DFT results

InGaZnO$_{4}$ in the amorphous phase, O atom (bonded to 1 In, 1 Ga and 1 Zn; 3.04 Å from the defect) at an O vacancy (charge 0; the missing O was bonded to 1 In, 1 Ga and 1 Zn; nearest metals Ga at 1.8 Å, In at 2.1 Å, Zn at 2.4 Å, Ga at 2.8 Å and Ga at 3.2 Å) / LAK on r2SCAN geometries (remark: such values missed their lab check; a learned potential made the glass; it may ionize in a larger cell) / quadrupole coupling C_Q of ¹⁷O 5.39 MHz
amorphous In-Ga-Zn oxide (In:Ga:Zn = 5:1:6), O atom (bonded to 2 In and 2 Zn at 1.96 to 2.12 Å), defect-free, quenched sample 3 / LAK on r2SCAN geometries (remark: such values missed their lab check; a learned potential made the glass) / quadrupole coupling C_Q of ¹⁷O 3.22 MHz